DFT results

When chalcopyrite-type ZnSiP2 (P = 2.5 GPa) is calculated with DFT-PBEsol (remark: doubtful), the static dielectric constant ε0 is 12.3. Measurements on ZnSiP2 (I-42d) at ambient pressure find a static permittivity of 11.2.
When Ba2ZnO3 (C2/c) is calculated with DFT-r2SCAN, the static dielectric constant ε0 is 18.7.
We ran r²SCAN+D3(BJ) on the lithium magnesium hydride LiMgH3 (R3c) and found that its static dielectric constant ε0 is 9.7.
We ran DFT-PBEsol on the cesium sodium lithium selenide CsNaLi2Se2 (P4mm) and found that its static dielectric constant ε0 is 8.8.
We ran DFT-PBEsol on SnCdNa2SeS3 (P1) and found that its static dielectric constant ε0 is 8.2.
We ran r²SCAN+D3(BJ)-ATM on TlRb2SbO4 (Imm2) (fixed Rb2TlPO4 cell) and found that its static dielectric constant ε0 is 10.4.
When LaInTe2 (R3m) (+2% uniaxial strain along [11-20]) is calculated with DFT-PBEsol (remark: doubtful), the static dielectric constant ε0 is 27.1.
We ran r²SCAN+D3(BJ) on Ba4SbTe2I (I4/mmm) (remark: doubtful) and found that its static dielectric constant ε0 is 12.3.
We ran DFT-PBEsol on tetragonal WSrO4 and found that its static dielectric constant ε0 is 9.4. As measured, it has a static permittivity of 7.9 (ceramic, microwave frequency).
We ran DFT-PBEsol on Zn3Cd2S3Se2 (Imm2) (+3% (010) biaxial strain, out-of-plane dimension fixed) (remark: doubtful) and found that its static dielectric constant ε0 is 11.1.
When the silver hafnium fluoride Ag3HfF7 (Cm) is calculated with DFT-PBEsol, the static dielectric constant ε0 is 13.1.
When CdSiF6 (Fm-3m) is calculated with AM05, the static dielectric constant ε0 is 4.8.